DFT results

DFT (r2SCAN) run on KZnGa3P4 (space group P3m1, #156) finished: incompressibility = 62 GPa
DFT (r2SCAN) run on WRe3Ru2B9 (space group P63mc, #186) finished: D_calc = 11.98 g/cm3, decomposition energy ΔEd (compound minus competing phases) = 44 meV per atom, E_coh = 6.97 eV per atom, total density of states (TDOS) at EF = 0.27 per eV per atom
DFT (r2SCAN) run on Ca3MgB8O16 (space group P21) finished: D_calc = 2.90 g/cm3, decomposition energy ΔEd (compound minus competing phases) = 23 meV per atom, E_coh = 6.52 eV per atom
DFT (r2SCAN) run on MgPt5Si (space group P4/mmm, #123) finished: incompressibility = 211 GPa